First-principles data

| Compound | Space group | Case | Theory | Remark | Result |
|---|---|---|---|---|---|
| (2×2)-O/Ir(111), 0.25 ML in fcc hollow sites | - | band of the Ru-C stretch of CH bonded to two C and Ru (one mode per cell) at the reacting site after the step RuCp2 → C10H9Ru* + H* (RuCp2 dissociates at a C-H bond of a ring), 1.0 nm² cell | PBEsol | such values missed their lab check in r2SCAN+rVV10; the product may have lower forms | harmonic wavenumber 437 cm⁻¹ |
| θ-aluminum oxide | - | H<sub>i</sub>–Hf<sub>Al</sub> complex, charge 0, Cs symmetry, local vibrational mode: the 2nd highest of 3 | HSE06 at r2SCAN's lattice | - | vibrational wavenumber in the harmonic approximation using a cell with 100 sites and a single k point 1454 cm⁻¹ |
| gas-phase dissociative electron attachment e⁻ + Hf(NHMe)(NMe2)3 → Hf(NMe2)3⁻ + NHMe | - | - | r2SCAN-D4//ωB97X-D3(BJ) | not checked against measurements | thermochemical threshold E<sub>th</sub>(0 K) 3.97 eV |
| m-hafnia | - | Zr<sub>Hf</sub>–Ba<sub>Hf</sub> complex, charge -1, spin 1/2, about C1 symmetry, nucleus: Zr with 7 O at 1.93 to 2.28 Å, part of the defect, 4.68 Å from the atom with the most spin | DD-PBE0 on HSE06 geometries | this charge is never the stable one; the isotropic part is numerically unsure by about 3 MHz; the isotropic part lacks core polarization | ⁹¹Zr Fermi contact term A<sub>iso</sub> 0.14 MHz |
| decomposition Al(CH<sub>3</sub>)<sub>3</sub>Cl* → Al(CH<sub>3</sub>)<sub>2</sub>Cl* + CH<sub>3</sub>* on θ-CuAl<sub>2</sub>(101) with Al/Cu termination | - | - | optB88-vdW//rev-vdW-DF2 | this method puts whole depositions too far uphill | reaction energy relative to isolated adsorbed species, without coadsorbate interactions -0.69 eV |
| the first intermediate in the aqueous cleavage of the Si-B bond of SiH2(OH)-BH3⁻ (a cluster model of boron-doped silicon) by F⁻ with NH4⁺ | - | 3 further explicit waters, etchant at 1 mol/L, its parts already together, direct path with no adduct; at this point: with the bond whole | ωB97M-V/SMD//B3LYP-D4 | - | Wiberg bond index of the Si–B bond to the leaving group 0.34; intrinsic atomic orbital partial charge on the central silicon atom 1.24 e; IAO partial charge of the leaving boron atom -0.34 e |
| α-cristobalite SiO2(101) with 4.9 single silanols per nm² | - | band of the wag of NH2 bonded to Hf (one mode per cell) at the reacting site after the step O-HfBr3* + NH3 → O-HfBr2(NH2)* + HBr (earlier: HfBr4 binds at O-H and loses Br as HBr), 1.6 nm² cell | PBEsol | not checked against measurements; another conformer than in r2SCAN+rVV10; the product may have lower forms; less sure, as it couples to atoms that were held | IR intensity per cell with the field normal to the surface 22 km/mol |
| interstitial C atom close to the interface between SiO<sub>2</sub> and 4H-SiC(11-20) | - | 0.7 Å into the amorphous SiO2 from interface 2, bonded to 1 C + 1 O at charge +2, bonded to 1 O + 2 Si at charge -2, Fermi level at the VBM of 4H-SiC, against graphite | HSE06 | one site in one model; includes a wider rearrangement of the stack; not checked against measurements | formation energy of the defect with charge q = +1 1.14 eV; formation energy of the defect with charge q = 0 1.48 eV; formation energy of the defect with charge q = -1 4.59 eV |
| InGaZnO<sub>4</sub> (amorphous, low density, 4.75 g/cm³) | - | O atom (bonded to 2 In, 1 Ga and 1 Zn; 3.48 Å from the defect) at interstitial H (charge +1; as a hydroxyl; nearest metals Ga at 2.4 Å, Zn at 2.6 Å, In at 2.7 Å, Ga at 3.2 Å and Zn at 3.3 Å) | LAK on r2SCAN geometries | such values missed their lab check; a learned potential made the glass; includes a lasting rearrangement of the glass | ¹⁷O C_Q 2.09 MHz |
| migration of aluminum in the plane of the coincidence interface between Rh(111) and the N-terminated (111) face of TiN | - | matched at 16:13 surface cells, rotated by 13.9°, TiN strained by -0.4% and -0.4% | r2SCAN | this method missed its lab check; an idealized interface | E<sub>seg</sub> relative to the most stable bulk Rh site (negative = bound) -0.26 eV |
| HfZrO<sub>4</sub> (HZO) | Pc | Y<sub>Zr</sub>–Sc<sub>Hf</sub> complex, polar orthorhombic phase, Hf and Zr in alternate (001) planes, charge -1, spin 1/2, about C1 symmetry, nucleus: Zr with 7 O at 1.99 to 2.27 Å, 3.13 Å from the atom with the most spin | HSE06 | this charge is never the stable one | C<sub>Q</sub>(⁹¹Zr) 29.7 MHz; asymmetry of the EFG tensor 0.57; Voronoi spin population of the atom -0.005 electrons; net s-electron spin within the atom's projector augmented-wave sphere -0.001 electrons; N<sub>d</sub>↑ − N<sub>d</sub>↓ in the atom's PAW sphere -0.003 electrons |
| wurtzite gallium(III) nitride | - | Mn<sub>Ga</sub>–Cd<sub>Ga</sub> complex, charge 0, spin 3/2, about Cs symmetry, nucleus: Cd with 4 N at 2.16 to 2.26 Å, part of the defect, 3.21 Å from the atom with the most spin | r2SCAN on HSE06 geometries | - | Voronoi spin population of the atom 0.003 electrons |
| amorphous In-Ga-Zn oxide (In:Ga:Zn = 5:1:3) | - | In atom (bonded to 5 O; 3.33 Å from the defect) at an O vacancy holding one H (charge +1; as H on metal; the missing O was bonded to 2 In and 2 Zn; nearest metals In at 1.9 Å, Zn at 2.0 Å, Zn at 2.4 Å, In at 2.6 Å and Ga at 3.5 Å) | r2SCAN | such values missed their lab check, which had only other elements; a learned potential made the glass | ¹¹⁵In quadrupole coupling C_Q (eQV_zz/h) -166 MHz; asymmetry η<sub>Q</sub> of the quadrupole coupling tensor 0.76 |
| NbB2 | P6/mmm | Ca on Nb's site | PBEsol on r2SCAN geometries | not checked against measurements | Ca impurity formation energy, referenced to bulk Ca and bulk Nb 1.01 eV |
| F in place of Cu at a Σ5 symmetric tilt grain boundary in FCC Cu (boundary plane (310), tilt axis [001]) | - | one F atom per 0.20 nm² of boundary, pulled along its normal at 0 K with the lateral lattice held, 40-site bicrystal 3.6 Å across at its narrowest with boundaries 12 Å apart | RPBE | not checked against measurements | last normal stress before it first gives way 7.1 GPa |
| MgZnO<sub>2</sub> (Pmc2₁) with Zr replacing 3.12% of the Mg atoms, a dopant density of 6.6×10²⁰ cm⁻³ | - | ordered alloy, periodic array of neutral dopants, at the undoped r2SCAN lattice, no spin-orbit coupling | TASK on r2SCAN geometries | not checked against measurements | E<sub>v</sub>(doped) − E<sub>v</sub>(undoped) for the lowest sublevel of the split edge -0.047 eV; weight of the lowest split VBM level in the spectral function 28 %; doping shift ΔE<sub>v</sub> of the second-lowest-energy component of the split VB edge 0.032 eV; spectral weight (SW) of the second lowest of the levels split from the top of the valence band 56 % |
| initially bare Ge(100), with buckled dimers (p(2×2)), then modified (added F: 15.6 per nm²) | - | recoil ejection of F from the surface, kick along the outward normal to the F atom, which has 1 F-Ge bond to the surface and is outermost, 1.28 nm² cell at 0 K, one trajectory after a recoil of 6.694 eV | r2SCAN molecular dynamics | - | maximum restoring force F<sub>max</sub> on F 3.56 eV/Å; upward shift of the fluorine atom where the force is largest 0.71 angstrom; polar ejection angle θ as the F clears the surface 34 degrees; kinetic energy of F parallel to the surface at the moment of escape 0.43 eV; instantaneous kinetic energy of the substrate atoms as the F breaks clear 0.64 eV; maximum atomic displacement in the slab as the F atom clears the surface 0.66 angstrom |
| amorphous In-Ga-Zn oxide (In:Ga:Zn = 2:1:3) | - | O atom (bonded to 2 In and 2 Zn at 1.94 to 2.28 Å), defect-free, quenched sample 4 | LAK on r2SCAN geometries | such values missed their lab check; a learned potential made the glass | ¹⁷O C_Q 2.10 MHz |
| Ti(CH<sub>3</sub>)Cl<sub>3</sub>* dissociation into Ti(CH<sub>2</sub>)Cl<sub>3</sub>* and H* on Si-terminated C54 TiSi<sub>2</sub>(111) with 8.8 Si adatoms per nm² | - | 1.36 nm² cell | r2SCAN+rVV10//rev-vdW-DF2 | the same calculation in rev-vdW-DF2 missed its lab check on clean surfaces' barriers; the clean surface was searched harder than the layer; only an estimate, as no saddle converged | transition-state energy relative to that on the clean surface, both referenced to the gas phase 0.63 eV |
| monoclinic gallium(III) oxide | - | S<sub>O</sub>, on the O site with 3 Ga neighbours at a mean 1.91 Å, net spin 1 μB at charge +3 and 0 μB at charge +2 | r2SCAN | one charge is never the lowest (negative U); one charge would lose its carrier to a band | configuration coordinate displacement ΔQ for the +3/+2 transition 2.69 amu^½ Å; peak atomic displacement for the +3/+2 charge-state pair 0.15 angstrom |
| amorphous multicomponent oxide with In, Ga and Zn cations in a mole ratio of 2:1:2 | - | Zn atom (neighbours O at 1.90, 1.94 and 2.06 Å; H at 1.60 Å; nearest metal Ga at 2.93 Å; 1.6 Å from the defect) at interstitial H (charge -1; as H on metal; nearest metals Zn at 1.6 Å, Ga at 1.8 Å, In at 2.8 Å, In at 3.1 Å and In at 3.3 Å) | r2SCAN ΔSCF | not checked against measurements; a learned potential made the glass; usually not the lowest form at this charge; without the cell's charged background, about 0.2 eV higher per unit of positive charge | ΔBE(Zn 2p) relative to the Zn mean in the defect-free film -0.13 eV |
| YAG (yttrium aluminum garnet) | - | Ir<sub>Y</sub> | HSE06 | spin-orbit coupling matters here, and is left out; less sure for a partly filled d or f shell; the host's gap may be too narrow | (2-/-) defect level above the top of the valence band 4.12 eV; (2-/-) defect level below the bottom of the conduction band 2.17 eV |
| adsorbate-free Mo(110) | - | band of the Si-H stretch of SiH bonded to three Mo (2 modes per cell) at the reacting site after the step Si2H6 → SiH3* + SiH3*, 1.1 nm² cell | r2SCAN+rVV10 | the product may have lower forms | average bond length for the stretching mode 1.485 angstrom; Cartesian force constant of the bonded pair projected onto the bond axis 16.7 eV/Å² |
| rutile TiO2 | P42/mnm | Fe on Ti's site, net spin 4 μB at charge +2 and 3 μB at charge +1 | DD-r2SCAN | one charge is never the lowest (negative U); the spin is unsure; depends on the cell's size; the host also self-traps holes; from an extrapolated curve; such barriers missed their lab check, and real ones can be far lower | classical hole capture barrier at charge +1 from the configuration coordinate diagram 0.05 eV; non-radiative hole-capture barrier by Marcus theory, starting from charge state +1 0.06 eV |
| β-Si<sub>3</sub>N<sub>4</sub>(10-10) with 4.5 × 10¹⁴ NH<sub>2</sub>/cm² and 4.5 × 10¹⁴ NH/cm² | - | etch step (*N)3SiF + HF(g) → (*N)2SiF2 + *NH (HF breaking the Si-N back bond), 1.32 nm² cell | transition-state theory on rev-vdW-DF2//r2SCAN+rVV10 | r2SCAN+rVV10 missed its lab check on barriers; a higher saddle may lie on the way | log₁₀[r(1 Torr, 250 °C)/s⁻¹] for reaction from the gas phase (r per free site) -5.8; log₁₀[r(1 Torr, 600 °C)/s⁻¹] for reaction from the gas phase (r per free site) -2.4; log10 of the rate constant in s⁻¹ for reaction from the adsorbed state at 25 °C -17.2; log10 of the rate constant in s⁻¹ for reaction from the adsorbed state at 250 °C -4.5; log10 of the rate constant in s⁻¹ for reaction from the adsorbed state at 600 °C 2.3 |
| gaseous HfCp2Cl2 | - | name: dichlorobis(cyclopentadienyl)hafnium | binary-encounter-Bethe (BEB) theory on G0W0 levels//ωB97X-D3(BJ) | not checked against measurements | maximum total electron-impact ionization cross section 35.3 Å²; electron ionization (EI) cross-section peak energy 70 eV |
| interstitial O atom beneath the Ru(10-11) surface | - | 1.5 O atoms/nm², most stable site 2.15 to 4.3 Å deep | RPBE on rescaled rev-vdW-DF2 geometries | the same calculation in rev-vdW-DF2 missed its lab check on pure metals | E<sub>abs</sub>(O) relative to gas-phase H<sub>2</sub>O minus H<sub>2</sub> (negative = energetically favorable) 3.81 eV; relative energy vs. surface O 4.10 eV |
| cubic W (tungsten) | Pm-3n | Fe<sub>i</sub> | optB86b-vdW on r2SCAN geometries | not checked against measurements | solution energy of Fe relative to bulk Fe 4.50 eV |
| Rh(hfac)(CO)2 adsorbed on Rh(111) precovered with 23.5 B per nm² | - | 1.57 nm² cell, hfac: hexafluoroacetylacetonate | RPBE//rev-vdW-DF2 | the same calculation in rev-vdW-DF2 missed its lab check on clean surfaces; the surface itself rearranges; the layer has a lower arrangement that the search missed; the search may have missed a lower arrangement of the layer | chemisorption or physisorption energy (negative if bound) -1.24 eV; ΔΔE_ads vs. clean surface (positive = weaker binding) -0.84 eV |
| w-aluminum nitride | - | Zr<sub>Al</sub>–Be<sub>Al</sub> complex, charge +1, spin 1/2, about C1 symmetry, nucleus: Zr with 5 N at 2.02 to 2.90 Å, part of the defect, 3.79 Å from the atom with the most spin | r2SCAN on HSE06 geometries | the isotropic part is numerically unsure by about 3 MHz; the isotropic part lacks core polarization; in a test radical the isotropic part was over 25% off the all-electron value | ⁹¹Zr Fermi contact term A<sub>iso</sub> 0.31 MHz |
| bare (110)-oriented GaP substrate | - | etch step *PH2 + *PH → *P + PH3(g) (PH3 forming from PH2 and a neighbouring PH; once the site has reacted with 3 HF), 1.25 nm² cell | r2SCAN+rVV10 | the product's form varies between like surfaces | outward surface dipole change per cell from before to after the step, with any gas-phase product removed -0.35 e Å |
| anatase-structured TiO<sub>2</sub>–GeO<sub>2</sub> ordered as a (001) superlattice | - | 2 and 1 cation planes in turn, stress-free, space group C2/c | r2SCAN+rVV10 | not checked against measurements | ⟨Ti–X⟩ bond length 1.941 angstrom; shortest Ti bond length 1.915 angstrom; effective number of nearest neighbors around Ti 5.9; largest titanium shift from the ideal position 0.05 angstrom; ⟨Ge–X⟩ bond length 1.894 angstrom; shortest Ge bond length 1.885 angstrom |